With GGA-PBEsol, we obtain for orthorhombic Mg2La3Pt2AuIn (Amm2) a formation energy from the elements of -0.84 eV/atom. With HSE, we obtain for a neutral platinum-on-magnesium antisite (PtMg) in tetragonal Mg2Pt4AlSi3 (P-4m2) (40-atom simulation cell) a density of states within about 0.4 eV of the Fermi energy of 0.311 states/eV per atom. With LDA, we obtain for a sheet of In2S3 (Pbam) (1 layer) a directional harmonic mean hole mass ⟨1/mh*⟩⁻¹ of 0.615 mₑ. Calculations on tin-site vanadium in orthorhombic Ag2FeSnSe4 (Pmn21) (1 of 4 replaced) with HSE yield a substitution energy of -0.67 eV. With HISS, we obtain for triclinic RbGaBr6 (P1) a computed largest energy gap near the Fermi level of 3.971 eV and a computed energy separation between the highest filled and lowest empty states of 3.971 eV. With GGA-PBEsol, we obtain for the (101) surface of ZrCo2Ni4 (I4/mmm) (7.3 Å film) a density of states within about 0.2 eV of the Fermi energy of 1.272 states/eV per atom, a spin polarisation in the vicinity of the Fermi level of -57.87 % and a maximum site-projected spin moment of 1.699 μ_B. Calculations on orthorhombic MgRuIn2(110) (Cmcm) (9.7 Å thin film) with HSE12s yield an electron work function of 3.63 eV. Calculations on orthorhombic Pd3Pt2Ag3 (Amm2) with HISS yield a computed bandgap energy of 0.00 eV. Calculations on rhombohedral Ge7Si5C2 (R3m) with LDA yield a density of states within about 0.4 eV of the Fermi energy of 0.084 states/eV per atom. With HSE, we obtain for cubic LaAgInGa(110) (F-43m) (7.5 Å thin film) a computed bandgap energy of 0.00 eV. With r²SCAN, we obtain for cubic CaTl3(311) (Pm-3m) (4.3 Å thin film) a mean nearest-neighbor separation of 3.281 Å, a vertical distance between the film's topmost and bottommost nuclei of 3.170 Å and a shortest interatomic distance of 3.180 Å. Calculations on Be substituting for Al (next to 4 As) in Al3As2Sb (Pmn21) (1 in 12) with GGA-PBEsol (remark: doubtful) yield a substitution energy of 1.03 eV. With GGA-PBEsol, we obtain for the (100) surface of Ba3LaO4 (I4/mmm) (10.7 Å film) a surface energy γ of 0.38 J/m². Calculations on monoclinic Pd8ZnIn2 (C2/m) with PET-OMat-S (machine-learned potential) yield a lowest zone-center optical phonon frequency (negative if imaginary) of 67.32 1/cm. Calculations on W3Ta2NbPt6 (C2/m) with v2-sregTM yield a density of states within about 0.4 eV of the Fermi energy of 0.660 states/eV per atom. With HSE, we obtain for trigonal Rb2RhF6(11-20) (P-3m1) (11.8 Å thin film) an ionisation energy of 7.51 eV. Calculations on tetragonal HfPd2Au(110) (P4/mmm) (7.3 Å thin film) with r2SCAN+SOC yield an electron work function of 4.60 eV. With LDA, we obtain for tetragonal TiMo2Al2 (P4/mbm) a density of states within about 0.4 eV of the Fermi energy of 0.448 states/eV per atom. Calculations on monoclinic Ti2TaMoAl8 (Pm) with GAM yield a density of states within about 0.4 eV of the Fermi energy of 0.574 states/eV per atom. With r²SCAN, we obtain for monoclinic Cd6MgZnS8 (Pm) (remark: doubtful: it includes the strain energy of another functional's geometry) a mixing enthalpy with respect to R3m Cd3ZnS4 and R3m Cd3MgS4 of 0.064 meV per atom. With TASK, we obtain for B substituting for Ge in Sr3GeO5 (I4/mcm) (1 in 4) a computed largest energy gap near the Fermi level of 5.112 eV and a computed energy separation between the highest filled and lowest empty states of 0.000 eV. With r²SCAN, we obtain for the (100) surface of Y2Au2Bi (P4/mbm) (11.8 Å film) an electron work function of 3.61 eV. Calculations on monoclinic AgCuO2(001) (P21/c) (12.0 Å thin film) with TASK yield an electron work function of 5.17 eV. Calculations on orthorhombic GaAlS3 (Cmc21) with LDA yield a directional harmonic mean hole mass ⟨1/mh*⟩⁻¹ of 1.341 mₑ. With r²SCAN, we obtain for a (11-20)-cut slab of SrCu (about 8 Å thick, with gold in place of the outermost copper) an electron work function of 2.96 eV. With WC, we obtain for a neutral vacant yttrium site (VY) in orthorhombic La3YSb4 (Cmmm) (32-atom simulation cell) a density of states within about 0.4 eV of the Fermi energy of 0.459 states/eV per atom. With HSEsol, we obtain for tetragonal Zr5Cu2Al(100) (I4/mmm) (8.6 Å thin film) a computed bandgap energy of 0.00 eV. With r2SCAN+SOC, we obtain for orthorhombic TiTa2Mo(010) (Immm) (9.2 Å thin film) a computed bandgap energy of 0.00 eV. Calculations on orthorhombic MnFe5Sn2 (Amm2) with PET-OMat-S (machine-learned potential) yield a cell volume per atom of 14.0 A^3/atom. With r²SCAN, we obtain for Cl substituting for S (next to 1 Ag, 2 Sc and 1 Zr) in ScAgZrS4 (Imma) (1 in 16) a cell length a of 7.494 Å, a cell length b of 7.665 Å, a lattice constant c of 10.80 Å, a mean dopant-site bond length (CN = 4) of 2.761 Å and a change in cell volume per atom of 0.256 %. With GGA-PBEsol, we obtain for tetragonal In2GaTe2Se (I4mm) a cell volume per atom of 26.2 A^3/atom. With r2SCAN-L, we obtain for monoclinic ZrTiTe3 (P21/m) (remark: doubtful: it includes the strain energy of another functional's geometry) a formation energy from the elements of -0.91 eV/atom.